Calculated properties

Calculations on the RP-type layered perovskite Ba4Ti3O10 ((001) thin film, biaxial strain ε = +2%, Fmm2 symmetry, ideal Ruddlesden–Popper axes, a ≤ b) with DFT-LDA (remark: not checked against measurements) yield an a-axis lattice constant of 4.029 Å, a b lattice parameter of 4.029 Å, a c of 28.401 Å, a formula unit volume Vfu of 230.55 Å3 and an average bond angle at the anions bridging octahedra of 173.2 deg.

Calculations on F-doped amorphous Ga-Zn-O (one F_O, Ga:Zn = 5:1) (mean over 3 sites with 3 Ga around the defect's anion, Fermi level at the conduction band minimum, against ½F2 and ½O2) with HSE06 hybrid DFT (remark: a learned potential made the glass; not checked against measurements) yield a formation energy in charge state +1 of 0.36 eV.

With r²SCAN+rVV10, we obtain for MeOH adsorbed on 4H-SiC(000-1), with one H on each top C atom (undissociated, 1.02 molecules/nm²) a Bader net charge on the adsorbed molecule or its fragments of -0.02 e and a VL shift upon adsorption of 0.35 eV.

With r2SCAN meta-GGA, we obtain for an O atom (bonded to 2 In and 1 Ga; 3.90 Å from the defect) at interstitial H (charge -1; as a hydroxyl; nearest metals Ga at 2.3 Å, Ga at 2.4 Å, In at 2.8 Å, In at 3.0 Å and In at 3.1 Å) in amorphous InGaO_x (In/Ga = 3/1) (remark: such values missed their lab check; a learned potential made the glass; it may ionize in a larger cell; metals trap two of the electrons, and in HSE06 such forms are almost never as stable as charge +1) an electric quadrupole coupling constant C_Q of the O-17 nucleus of 4.05 MHz and a quadrupole asymmetry parameter η of 0.47.

Calculations on an ordered monolayer of the phosphonic acid C2H7O3P (R-PO(OH)2 → RPO3H* + ½ H2, R = ethyl) on bare Ir(111) (4.49 molecules per nm², 2 per cell) with r²SCAN+rVV10 on rev-vdW-DF2 geometries (remark: this kind of calculation missed its lab check; such changes were mostly too negative) yield a work function change upon coating of -2.40 eV.

Calculations on 2H-WS2 (P63/mmc) with I on 6.25% of the S sites (2.3×10²¹ cm⁻³) (bulk layered crystal, periodic array of neutral dopants, at the undoped r2SCAN+rVV10 lattice, no spin-orbit coupling) with TASK on r²SCAN+rVV10 geometries (remark: the same calculation in HSE06 missed its lab check; the sampled k-points may miss some valleys) yield a conductivity effective mass of the undoped host with an equal electron concentration in jellium of 0.634 m_0 and a bare plasma energy of the jellium-doped host at the same electron density of 2.24 eV.

Calculations on the reaction HfH(cyclo[CCHCHCHCH])(NH)Cl* → HfH(cyclo[CCHCHCHCH])(NH)* + Cl* on Hf/N-terminated HfN(100) with r²SCAN+rVV10//rev-vdW-DF2 (remark: this method puts whole depositions too far uphill) yield a ΔE_rxn (species adsorbed separately) of -0.07 eV.

Calculations on Ta(NH)Cl4* → TaCl4* + NH* on the N-terminated ε-TaN(10-11) surface with harmonic transition-state theory on RPBE//rev-vdW-DF2 (remark: the saddle has no imaginary mode on a rigid slab; the barrier may be too low, as DFT didn't follow the whole path) yield a log10 of the reverse rate constant in s⁻¹ at 300 °C, per site at unit coverages of 1.2.

Calculations on an O vacancy holding one H (charge 0; as H on metal; the missing O was bonded to 4 Ga; nearest metals Ga at 1.9 Å, Ga at 2.1 Å, Ga at 2.5 Å, Ga at 2.5 Å and Ga at 2.6 Å) in amorphous InGaO_x (In/Ga = 1/5) with HSE06 hybrid DFT (remark: not checked against measurements; a learned potential made the glass; it may ionize in a larger cell) yield an Eq − ½(E_(q−1) + E_(q+1)) (> 0: charge state q never stable) of 1.41 eV.

With DFT (PBEsol), we obtain for the O adatom on the (100) surface of cubic TiN (Fm-3m, No. 225) (O adsorbed at the step of unreconstructed (501) (step line along [010], 10.5 Å terraces), one per 8.4 Å of step, bonded to 1 Ti of the step foot and 1 Ti of the step edge) a height h above the ideal (unrelaxed) step edge of -0.04 Å, a lateral offset from the unrelaxed step edge toward the lower terrace of 1.84 Å and a minimum O-Ti distance of 1.81 Å.

Calculations on Co substituting for Si at the Σ11 (113)[1-10] symmetric tilt grain boundary in fluorite NiSi2 (one solute atom per 0.72 nm²) with RPBE (remark: not checked against measurements; the cut leaves faces that lie above the crystal's plain ones) yield a ΔW_sep per solute atom (Rice-Wang), solute at the most stable site of either fracture surface, negative for embrittlement of 0.40 eV.

Calculations on the etch step (*Ge)2(*GeH)Ge(OH) + HCl(g) → (*Ge)(*GeH)GeCl(OH) + *GeH (HCl breaking the Ge-Ge back bond) on slab of Ge(100)-(2×1) with one OH and one H bonded to every dimer, OH lining one side of the row and H the other (the Ge atom with initial neighbours O 1.80 Å, Ge 2.44 Å, Ge 2.45 Å, Ge 2.52 Å, cleaving its 2.45 Å bond, 1.28 nm² slab cell) with r²SCAN+rVV10 (remark: not checked against measurements) yield a reaction energy from separated reactants to product of -0.21 eV and an energy of reaction from isolated reactants to product at the most favorable site sampled of -0.30 eV.

Calculations on interstitial H next to interstitial O in bixbyite In2O3 (Ia-3) (net spin 0 μB at charge +1 and 1 μB at charge 0, in a metastable form at charge +1) with HSE06 hybrid DFT (remark: a lower electronic state was found; one charge is never the lowest (negative U); one vibration describes it poorly; such barriers missed their lab check, and real ones can be far lower) yield a height of the crossing point above the initial-state minimum in the configuration coordinate diagram, electron capture at q = +1 of 0.82 eV.

With rev-vdW-DF2, we obtain for the reaction Ru(cymene)(tmm)* → Ru(tmm)* + cymene* on Ru(0001) precovered with 10.1 H per nm² (1.59 nm² cell, cymene: p-cymene, tmm: trimethylenemethane) (remark: the search may have missed a lower arrangement of the layer; DFT didn't follow the whole path) a transition-state Ru–C bond length for the bond being broken of 2.30 Å, a TS imaginary mode frequency with a frozen slab (absolute value) of 66 cm^-1, a Bader charge on the adsorbate in the transition state (net) of -0.24 e and a zero-point energy correction to the forward activation energy of -0.09 eV.

Calculations on thermal ALD of Cu on Cu(111) from [CuI]3, then NH3 (doses: 10 Pa for 2 s then 100 Pa for 10 s, with 5 s purges) with a mean-field microkinetic model on r²SCAN+rVV10//rev-vdW-DF2 (worse than guessing on published processes) (remark: this model missed its lab check; growth may be false or begin too cold, as the functionals may put it too far downhill; unlimited, CVD-like growth from an endless supply of gas) yield a net growth per cycle (GPC) of Cu at 400 °C of 0.30 atoms/nm².

With PBEsol on HSE06 geometries, we obtain for Ge on Y's site next to Zr on Y's site in cubic Y2O3 (Ia-3) (charge +1, spin 1/2, on the Y site with 6 O at a mean 2.28 Å and the Y site with 6 O at a mean 2.28 Å, about C1 symmetry, nucleus: Y with 6 O at 2.22 to 2.37 Å, 3.81 Å from the atom with the most spin) (remark: this charge is never the stable one) a Voronoi spin population of the atom of 0.010 electrons.

With r²SCAN+rVV10, we obtain for a single Mn adatom at an A step (with a square microfacet) of Mg(0001) (remark: this method missed its lab check on metal adatoms; the adatom is metastable, as it's lower once it enters or rearranges the surface) an adsorption energy at the base of the step, with respect to an isolated atom (negative means binding) of -2.326 eV.

Calculations on O diffusion along the coincidence interface of W(001) with TiN(001) (8:9 coincidence cell, rotation angle 45°, TiN strained by -0.2% and -0.2%) with DFT (PBEsol) (remark: the same calculation in r2SCAN missed its lab check; an idealized interface) yield an O interstitial migration barrier along [010] of 1.64 eV and an O interstitial migration barrier along [-100] of 1.64 eV.

Calculations on the Ge_P defect in zinc-blende GaP (F-43m, No. 216) (charge 0, spin 1/2, about C1 symmetry, nucleus: P with 4 Ga at 2.35 to 2.37 Å, 3.91 Å from the atom with the most spin) with HSE06 hybrid DFT (remark: sensitive to the k-mesh; the isotropic part lacks core polarization) yield an isotropic component of the phosphorus-31 hyperfine tensor of 21.6 MHz and a b(³¹P) (A∥ = a + 2b) of 20.3 MHz.

With r2SCAN meta-GGA, we obtain for a suspended 0.96 nm diameter [111]-oriented nanowire of cubic OsAl (Pm-3m, No. 221) (28 atoms per unit cell, composition Al14Os14) (remark: magnetic here, unlike the bulk, perhaps spuriously; functionals differ widely on its moments) a density of states at the Fermi level of 0.673 states/(eV atom).

Calculations on interstitial carbon near the 4H-SiC(11-20)/SiO2 interface (1.3 Å into the amorphous SiO2 from interface 2, bonded to 1 C + 1 H + 1 O + 1 Si at charge +2, bonded to 1 O + 2 Si at charge -2) with HISS (remark: one site in one model; one charge is only metastable; includes a wider rearrangement of the stack; the same calculation in HSE06 missed its lab check) yield a trap energy ET − EV for the -1/-2 transition, with EV of 4H-SiC of 4.30 eV.

Calculations on the reaction O-H* + TaCl5 → O-TaCl4* + HCl (first ligand exchange) on hydroxylated hexagonal La2O3(0001) at a coverage of 10.0 OH per nm² (1.20 nm² simulation cell) with r²SCAN+rVV10 (remark: the saddle covers only a later part of the step; the saddle may be that of another motion) yield a zero-point correction to ETS, with the separated reactants as the zero of energy of -0.09 eV.

With r²SCAN with HSE06 band edges, we obtain for the Ir_Mg defect in sellaite (MgF2) (under the most favourable growth conditions for the dopant, Δμ_Ir = 0 eV and Δμ_Mg = -7.32 eV relative to the elemental phases) (remark: an unsure finite-size correction; not checked against measurements) an energy of formation for net charge +3 with the electron chemical potential at the VBM of -4.74 eV, an energy of formation for net charge +2 with the electron chemical potential at the VBM of -4.93 eV and an energy of formation for net charge -3 with the electron chemical potential at the VBM of 27.89 eV.

With TASK, we obtain for an N dangling bond (backed by two Si) near the interface of Si3N4 on GaN(1-100) (d_int = 1.5 Å (in a-Si3N4, from interface #1)) (remark: one site in one model; shallow levels aren't counted) a thermodynamically stable charge state for EF at the GaN valence band maximum of 1 e and a stable charge state at the CBM of GaN of -1 e.

With rev-vdW-DF2, we obtain for SiCl2 adsorbed on Si-terminated Mo3Si(110) precovered with 14.8 F per nm² (1.35 nm² cell) (remark: this method missed its lab check on clean surfaces; the surface itself rearranges; the layer rearranges into a lower form than its reference; the layer has a lower arrangement that the search missed; may include a further rebuilding of the surface) an E_ads (negative if bound) of -1.58 eV.

Calculations on the Fe_Al defect in wurtzite AlN (P63mc, No. 186) (spin state with total moment 5 μB for defect charge 0 and 4 μB for defect charge -1) with HISS (remark: this method missed its lab check) yield a (0/−) thermodynamic transition level above the valence band edge of 3.51 eV and a (0/−) thermodynamic transition level below the conduction band edge of 3.11 eV. In experiments on AlN (P63mc), the defect level above the valence band is 3 eV (polycrystal, for Fe, acceptor, (-/0) transition, Al site, PL excitation spectroscopy) and the defect level above the valence band is 3 eV (polycrystal, for Fe, acceptor, (-/0) transition, photoluminescence excitation spectroscopy).

With rev-vdW-DF2, we obtain for 6-atom Mg cluster on H-covered Si(100)-(2×1), each dimer atom bearing one H (most stable cluster geometry obtained, surface reaction not included) (remark: the same calculation in r2SCAN+rVV10 missed its lab check; a larger cell may hold a lower, longer shape; rests on an intact structure that is metastable against reacting with the surface) a per-atom energy with the bulk metal as zero of 0.89 eV and a cluster binding energy per atom with respect to atoms in vacuum (> 0 if bound) of 0.48 eV.

Calculations on the gas-phase ligand exchange ScCp2Cl + AlH3 → ScHCpCl + AlH2Cp with PBE0-D3(BJ)//ωB97X-D3(BJ) (remark: not checked against measurements) yield a 298 K reaction enthalpy of 129.3 kJ mol⁻¹.

With HSE06 hybrid DFT, we obtain for an interface-adjacent O vacancy for o-Hf0.5Zr0.5O2(100) on a-Al2O3 (distance to interface 2 = 2.9 Å, in a-Al2O3, Al coordination number 3) (remark: one site in one model) a net spin polarization N↑ − N↓ in charge state 0 of 0.00 Bohr magnetons and a d(Al–Al), shortest across the vacancy in the 0 charge state of 3.16 Å.

Calculations on gaseous Ge(SH)3 (name: tris(sulfanyl)germanium) with binary-encounter-Bethe (BEB) theory on G0W0 levels//ωB97X-D3(BJ) (remark: not checked against measurements) yield a σ_ion (total, electron impact, 70 eV) of 16.6 Å², a σ_ion (total, electron impact, 100 eV) of 15.3 Å², a σ_ion (total, electron impact, 200 eV) of 11.2 Å², a σ_ion (total, electron impact, 500 eV) of 6.18 Å² and a σ_ion (total, electron impact, 1000 eV) of 3.65 Å².

Calculations on gaseous ScCl3(PMe3) (name: trichloro(trimethylphosphine)scandium) with binary-encounter-Bethe (BEB) theory on Hartree-Fock orbitals with an ωB97M-V threshold (remark: not checked against measurements) yield a total electron ionization (EI) cross-section maximum of 23.8 Å² and an electron kinetic energy at the ionisation cross-section peak (E_peak) of 72 eV.

With r2SCAN meta-GGA, we obtain for cleavage through a sheet of In on Si sites in the (111) plane of CoSi2 (Fm-3m) (fluorite-type structure, 2.05 In per nm² or 1 per 4 primitive cells of the plane, neutral cell, cut between atomic planes 1.53 Å apart, with Si outermost on both sides) (remark: not checked against measurements) a rigid ΔW_sep per In atom (doped minus pure crystal) of -1.05 eV, a critical cleavage stress σc for rigid separation of 26.6 GPa and a relative change in peak traction with respect to the pure crystal of -13.5 %.